Computed values

| Crystal | System | Functional | Remark | Peak electron-impact total ionization cross section (TICS) [Å²] | Electron ionization (EI) cross-section peak energy [eV] |
|---|---|---|---|---|---|
| gaseous Ru(CO)(NH3) | name: ammine(carbonyl)ruthenium | binary-encounter-Bethe (BEB) theory on Hartree-Fock orbitals with an ωB97M-V threshold | not checked against measurements; Hartree-Fock's electronic state may differ from DFT's | 12.9 | 76 |
| gaseous Si(OMe) | name: methoxosilicon | binary-encounter-Bethe (BEB) theory on Hartree-Fock orbitals with an ωB97M-V threshold | not checked against measurements | 8.01 | 66 |
| gaseous LaMe | name: methyllanthanum | binary-encounter-Bethe (BEB) theory on Hartree-Fock orbitals with an ωB97M-V threshold | not checked against measurements; its ionization threshold is unsure; Hartree-Fock's electronic state may differ from DFT's | 11.8 | 46 |
| gaseous Mo(O)Et | name: ethyloxomolybdenum | binary-encounter-Bethe (BEB) theory on Hartree-Fock orbitals with an ωB97M-V threshold | not checked against measurements; Hartree-Fock's electronic state may differ from DFT's | 11.6 | 77 |
| gaseous AlCl(NHtBu) | name: (tert-butylamido)chloroaluminium | binary-encounter-Bethe (BEB) theory on Hartree-Fock orbitals with an ωB97M-V threshold | not checked against measurements | 18.6 | 72 |
| gaseous MnBr(CO)3 | name: bromotricarbonylmanganese | binary-encounter-Bethe (BEB) theory on Hartree-Fock orbitals with an ωB97M-V threshold | not checked against measurements; its ionization threshold is unsure; Hartree-Fock's electronic state may differ from DFT's | 13.9 | 92 |
| gaseous Mg(OH)(OEt) | name: ethoxo(hydroxo)magnesium | binary-encounter-Bethe (BEB) theory on Hartree-Fock orbitals with an ωB97M-V threshold | not checked against measurements | 11.7 | 78 |
| gaseous PtF3 | name: platinum trifluoride | binary-encounter-Bethe (BEB) theory on Hartree-Fock orbitals with an ωB97M-V threshold | not checked against measurements; Hartree-Fock's electronic state may differ from DFT's | 7.26 | 114 |
| gaseous B(NHMe)3 | name: tris(methylamino)borane | binary-encounter-Bethe (BEB) theory on Hartree-Fock orbitals with an ωB97M-V threshold | not checked against measurements | 17.6 | 76 |
| gaseous Te(CF3)2 | name: bis(trifluoromethyl)tellurium | binary-encounter-Bethe (BEB) theory on Hartree-Fock orbitals with an ωB97M-V threshold | not checked against measurements | 12.0 | 104 |
| gaseous MoCl2(CO) | name: carbonyldichloromolybdenum | binary-encounter-Bethe (BEB) theory on Hartree-Fock orbitals with an ωB97M-V threshold | not checked against measurements; Hartree-Fock's electronic state may differ from DFT's; a ground state's spin is unsure | 13.2 | 75 |
| gaseous GeH(NH2) | name: amidohydridogermanium | binary-encounter-Bethe (BEB) theory on Hartree-Fock orbitals with an ωB97M-V threshold | not checked against measurements | 6.77 | 62 |
| gaseous MoCl(NMe2) | name: chloro(dimethylamido)molybdenum | binary-encounter-Bethe (BEB) theory on Hartree-Fock orbitals with an ωB97M-V threshold | not checked against measurements; Hartree-Fock's electronic state may differ from DFT's | 15.8 | 73 |
| gaseous ZrCl2I | name: dichloroiodozirconium | binary-encounter-Bethe (BEB) theory on Hartree-Fock orbitals with an ωB97M-V threshold | not checked against measurements; Hartree-Fock's electronic state may differ from DFT's | 15.2 | 64 |
| gaseous CoHF2 | name: difluorohydridocobalt | binary-encounter-Bethe (BEB) theory on Hartree-Fock orbitals with an ωB97M-V threshold | not checked against measurements; Hartree-Fock's electronic state may differ from DFT's | 5.12 | 126 |
| gaseous ScBr | name: scandium monobromide | binary-encounter-Bethe (BEB) theory on Hartree-Fock orbitals with an ωB97M-V threshold | not checked against measurements; Hartree-Fock's electronic state may differ from DFT's; a ground state's spin is unsure | 9.18 | 52 |